DFT results

| compound | method | remark | thermochemical threshold energy at 0 K [eV] |
|---|---|---|---|
| the gas-phase ion-pair formation e⁻ + AlCl2(NH3) → AlCl(NH3)⁺ + Cl⁻ + e⁻ | r²SCAN-D4//ωB97X-D3(BJ) | not checked against measurements | 7.43 |
| H-atom loss on electron ionization of gaseous GaHI (products: GaI⁺ + H + 2 e⁻) | CCSD(T)//ωB97X-D3(BJ) | not checked against measurements | 10.13 |
| loss of H⁻ from RuHCl3 on gas-phase electron attachment to leave neutral RuCl3 | B2GP-PLYP-D3(BJ)//ωB97X-D3(BJ) | not checked against measurements; a ground state's spin is unsure | 1.91 |
| Cl-atom loss on electron ionization of gaseous TaFCl4 (products: TaFCl3⁺ + Cl + 2 e⁻) | r²SCAN-D4//ωB97X-D3(BJ) | not checked against measurements | 11.10 |